Simulation summary

GGA-PBEsol predicts that a single Mo adatom on Al(111) with Ta in a quarter of its top layer (remark: not checked against measurements; the added element's arrangement is assumed) has an Ea for hopping along the fast-diffusion direction of 1.101 eV and an exchange-mechanism migration barrier of the adatom at the surface of 1.193 eV.